[r2SCAN + SOC] YScGe2O7 [C2], hole carriers: Seebeck coefficient S at T = 900 K and doping concentration 1e+18 cm⁻³ = 819 μV/K, Seebeck coefficient S at T = 900 K and doping concentration 1e+19 cm⁻³ = 621 μV/K, Seebeck coefficient S at T = 900 K and doping concentration 1e+20 cm⁻³ = 423 μV/K, Seebeck coefficient S at T = 900 K and doping concentration 1e+21 cm⁻³ = 230 μV/K